Simulation summary

Formula  Case  Theory  Remark  Result
baddeleyite-type hafnium oxide  Lu–Sn complex (Lu_Hf–Sn_Hf), charge +1, spin 1, about C1 symmetry, nucleus: Hf with 7 O at 2.01 to 2.34 Å, 3.77 Å from the atom with the most spin  DD-PBE0 on HSE06 geometries  the isotropic part lacks core polarization  isotropic ¹⁷⁷Hf hyperfine coupling a -12.5 MHz; axial ¹⁷⁷Hf hyperfine coupling b (A∥ = a + 2b) 0.55 MHz
α-quartz SiO2(0001) with 9.7 geminal silanols per nm²  C atom (in a molecule with no bond to the surface; bonded to H, O and 2 C) of intact adsorbed iPrOH, coverage 0.70 per nm²  PBEsol ΔSCF on r²SCAN+rVV10 geometries  not checked against measurements  core-level C 1s binding-energy shift (relative to C bonded to H, O and 2 C in gaseous iPrOH) -0.26 eV